Computed values

lithium aluminum disulfide in #164 was studied in PET-MAD-S 1.6 (machine-learned potential), where its formation energy equals -1.44 eV per atom.
D022 VNi3 in I4/mmm (+1.6% uniaxial strain along [001]) was studied in LDA, where its lowest optical phonon at the zone centre (negative if imaginary) equals 214.3 cm⁻¹.
Within PET-OMat-S (machine-learned potential), Rh3Pd3Zn3In2Ga in #35 is found to have a bulk modulus of 143 GPa.
Within PET-MAD-S 1.6 (machine-learned potential), CsClF in #139 is found to have a bulk modulus of 21 GPa.